Calculated properties

At the hybrid DFT (HSE06) level, a (110) film of MgTiZn2 (about 9 Å thick) shows a workfunction of 4.35 eV.
According to optB86b-vdW, a 2D slab of ZrSnSe4 has a workfunction of 6.07 eV.
At the DFT-PBEsol level, the (110) surface of BaCa4Zn (space group P4/mmm) (8.1 Å film) shows a workfunction of 2.70 eV.
At the DFT (r2SCAN) level, the (100) surface of Ir5Pt (space group Cmmm) (7.7 Å film) shows a workfunction of 5.66 eV.
According to r2SCAN+SOC, the (110) surface plane of Zr2AuZn (space group P4/mmm) (4.4 Å thick) has a workfunction of 3.80 eV.
According to WC, the (100) surface plane of CaPd2PAs (space group I4mm) (6.3 Å thick) has a workfunction of 3.79 eV.
According to r2SCAN+SOC, the (100) surface plane of LaIr2SnSb (space group P4/nmm) (8.8 Å thick) has a workfunction of 4.03 eV.
According to DFT (r2SCAN), the (11-20) surface plane of IrCo3 (space group P-6m2) (3.9 Å thick) has a workfunction of 4.56 eV.
According to HISS, the (10-10) surface plane of CaAg2Ga (space group R-3m) (5.2 Å thick) has a workfunction of 3.21 eV.
According to DFT-PBEsol, the (110) surface plane of WMo2Co2 (space group I4mm) (8.8 Å thick) has a workfunction of 4.93 eV.
According to rev-vdW-DF2, the V_Se^{×} defect (site 1 of 5) in a sheet of NbMo2SSe5 (simulation box of 27 atoms) (remark: doubtful) has a workfunction of 5.46 eV.
According to DFT-PBEsol, a 2D slab of ZrVTe4 has a workfunction of 4.83 eV.
At the DFT (r2SCAN) level, a neutral Se-on-Te antisite in a sheet of In2SSeTe (35-atom cell) (remark: doubtful) shows a workfunction of 5.46 eV.
According to DFT (r2SCAN), the (001) surface of Hf2Zr2C3 (space group P-1) (16.8 Å film) has a workfunction of 3.11 eV.
According to HLE16, Bi substituting for Te (site 1 of 4) in a sheet of Sb2STe2 (1 in 8) (remark: doubtful) has a workfunction of 6.19 eV.
At the DFT (r2SCAN) level, the (001) surface plane of MnIr2Ni6 (space group P-1) (21.6 Å thick) (remark: not the ground state) shows a workfunction of 4.41 eV.
According to hybrid DFT (HSE06), the (100) surface plane of TaAlB (space group Cmcm) (8.2 Å thick) has a workfunction of 4.58 eV.
At the r2SCAN+D3(BJ) level, the (11-20) surface plane of Sc4GaC2Bi (space group P-6m2) (6.7 Å thick) shows a workfunction of 2.99 eV.
According to DFT (LDA), a 2D slab of SnGeSb4Te8 (space group Pm) (2 layers thick) (remark: doubtful) has a workfunction of 5.37 eV.
At the DFT-PBEsol level, the (10-11) surface plane of V7Fe6 (space group R-3m) (8.0 Å thick) (remark: doubtful) shows a workfunction of 4.33 eV.
According to hybrid DFT (HSE06), the (110) surface plane of Heusler TiPd2Al (10.9 Å thick) has a workfunction of 4.21 eV.
According to DFT-PBEsol, the (001) surface plane of Au6Ag5Ge (space group Immm) (12.2 Å thick) (remark: doubtful: the k-mesh, or the interpolation on it, may be too coarse) has a workfunction of 4.77 eV.
According to DFT (r2SCAN), the (100) surface plane of Ni6SnSe2 (space group I4mm) (7.3 Å thick) has a workfunction of 4.63 eV.
According to DFT-PBEsol, the (11-20) surface plane of MoCoNi (space group P3m1) (3.9 Å thick) has a workfunction of 4.42 eV.